Simulation summary

Q: What does B3LYP give for GaAl2B2N5 [Cm]?
A: The calculated minimum vertical band gap is 4.975 eV.

Q: What does PBE0 give for ScGaAlN3 [I4mm] (+4.5% biaxial strain in the (110) plane, other dimensions held)?
A: The calculated minimum vertical band gap is 2.852 eV.

Q: What does DD-RSH-CAM give for KIrSe2 [P-3m1]?
A: The calculated minimum vertical band gap is 2.368 eV.

Task: estimate the r²SCAN result for Ca2AuP [Fm-3m].
Answer: calculated minimum vertical band gap 0.749 eV

Task: estimate the DD-RSH-CAM result for MgAl2Se4 [R-3m].
Answer: calculated minimum vertical band gap 2.498 eV

Q: What does GW (G0W0 from r²SCAN) give for In2Al3P5 [R3m] (with the lattice vectors of In2Al3As5)?
A: The calculated minimum vertical band gap is 1.979 eV.

Task: estimate the r²SCAN+rVV10 result for CaAuH3 [R3m].
Answer: calculated minimum vertical band gap 2.411 eV

Task: estimate the r²SCANh result for MgZn4Se5 [R3m].
Answer: calculated minimum vertical band gap 2.595 eV